Crystal; Symmetry; System; Method; Remark; Density of states within about 0.4 eV of the Fermi energy [states/eV per atom]
cubic Laves phase lanthanum dialuminide; Fd-3m, No. 227; Ge-for-Al substitution (Ge_Al), 1-in-16 replacement; vdW-DF3-opt1; -; 0.603
Pd6 W1 Zn1; P4/mmm, No. 123; neutral Pd-on-W antisite defect (Pd_W), cell size N_atoms = 32; BLYP; -; 0.643
Al4 Ir3 Ru3 Ti2; Imm2, No. 44; -; HSEsol; -; 0.173
Al1 In1 La1; P31m, No. 157; neutral In vacancy (V_In), cell size N_atoms = 27; DFT-PBEsol; -; 0.684
Ba2Mg4GaSn3; P-4m2; neutral Ba interstitial, 30-atom cell; SOGGA11; -; 0.229
Ga2 La1 Rh3; P6/mmm, No. 191; Ca-for-La substitution (Ca_La), 1-in-6 replacement; DFT-PBEsol; -; 0.514
Re1 S6 Se2 Ta3; Cm, No. 8; -; r²SCAN+D3(BJ)-ATM; -; 0.339
PdNiGe; P4/nmm; -; BEEF-vdW; -; 0.228
In1 Sr6 Zn1; C2/m, No. 12; neutral H in an interstitial position (Hᵢ), cell size N_atoms = 32; DFT-HSE06; doubtful: the average over energy may be far from the value at the Fermi level itself, and can even change the other way; 0.699
Cu1 Ir3 La4; Pmm2, No. 25; neutral Cu-on-Ir antisite defect (Cu_Ir) (site 2 of 3), cell size N_atoms = 32; DFT-r2SCAN; -; 0.607
O1 Ti12 Zr6; R-3m, No. 166; neutral Ti vacancy (V_Ti) (13-fold site), cell size N_atoms = 38; DFT-r2SCAN; -; 1.096
Al8 Ba1 Ca3; P3m1, No. 156; Sc-for-Ca substitution (Sc_Ca) (next to 12 Al, 3 Ba and 1 Ca), 1-in-9 replacement; vdW-DF-cx; -; 0.516
Al1 Ga5 Sc2; Pbam, No. 55; neutral Ga-on-Al antisite defect (Ga_Al), cell size N_atoms = 32; r²SCAN+SOC; -; 0.348
γ-CuTi-type TiAg; -; In-for-Ti substitution (In_Ti), 1-in-16 replacement; SOGGA; -; 0.608
Ca1 Sb1 Sc1; P4/nmm, No. 129; neutral Sb vacancy (V_Sb), cell size N_atoms = 24; HSE12s; -; 0.568
As1 C1 Zr3; Cmcm, No. 63; Al-for-As substitution (Al_As), 1-in-6 replacement; DFT-PBEsol; -; 0.526